First-principles data

Formula; Symmetry; Case; Theory; Result
BaPdCu5P2; P4/mmm; neutral P-on-Pd antisite, 36-atom cell; r2SCAN+SOC; density of states within about 0.4 eV of the Fermi level 0.368 states/eV per atom
NiBi intermetallic; Cmcm; -; r2SCAN; density of states within about 0.4 eV of the Fermi level 0.617 states/eV per atom
Ni4Zn3Ga intermetallic; Pmma; -; r2SCAN; density of states within about 0.4 eV of the Fermi level 0.411 states/eV per atom
Ta6WC7 (tantalum tungsten carbide); P-1; neutral interstitial boron atom, simulation box of 42 atoms; optPBE-vdW; density of states within about 0.4 eV of the Fermi level 0.326 states/eV per atom
MgY4Ag5 intermetallic; P4/mmm; neutral silver vacancy (site 1 of 3), simulation box of 40 atoms; r2SCAN+D3(BJ)-ATM; density of states within about 0.4 eV of the Fermi level 0.683 states/eV per atom
ordered In0.75Ga0.25Bi; P-43m; tin incorporated on the gallium sublattice, 1 of 4 replaced; PBEsol; density of states within about 0.4 eV of the Fermi level 0.519 states/eV per atom
Nb2CN; P3m1; neutral C vacancy (site 2 of 2), 32-atom cell; r2SCAN; density of states within about 0.4 eV of the Fermi level 0.382 states/eV per atom
Ti3FePd12 intermetallic; P-6m2; neutral titanium vacancy (site 1 of 2), simulation box of 48 atoms; r2SCAN; "density of states within about 0.4 eV of the Fermi level 0.679 states/eV per atom; spin polarisation near the Fermi level -1.51 %; largest spin moment on one atom 3.542 μB"
BaCu3S3 (barium copper sulfide); R-3; neutral sulfur vacancy, simulation box of 28 atoms; HSE06; density of states within about 0.4 eV of the Fermi level 0.335 states/eV per atom
Ti3C2Si; P6_3/mmc; sodium incorporated on the silicon sublattice, 1 of 8 replaced; r2SCAN+D3(BJ); density of states within about 0.4 eV of the Fermi level 0.355 states/eV per atom
TiV5Pd2 intermetallic; P-4m2; scandium incorporated on the titanium sublattice, 1 of 4 replaced; r2SCAN+SOC; density of states within about 0.4 eV of the Fermi level 1.102 states/eV per atom
WPt12 intermetallic; Im-3; -; AM05; density of states within about 0.4 eV of the Fermi level 1.112 states/eV per atom
gamma-Ti3O5; C2/c; Be substituting for O (site 1 of 3), 1 in 20; r2SCAN+rVV10; density of states within about 0.4 eV of the Fermi level 0.517 states/eV per atom
Ni7GaP2 (nickel gallium phosphide); I4/mmm; neutral phosphorus vacancy, simulation box of 50 atoms; HSEsol; density of states within about 0.4 eV of the Fermi level 0.316 states/eV per atom
VPd5As (vanadium palladium arsenide); P4/mmm; tin incorporated on the arsenic sublattice, 1 of 4 replaced; r2SCAN; "density of states within about 0.4 eV of the Fermi level 0.494 states/eV per atom; spin polarisation near the Fermi level 59.15 %; net spin moment of the cell 8.243 μB; largest spin moment on one atom 2.035 μB"
Ni8In2P; P4/mmm; Se substituting for P, 1 in 4; HSE06; density of states within about 0.4 eV of the Fermi level 0.365 states/eV per atom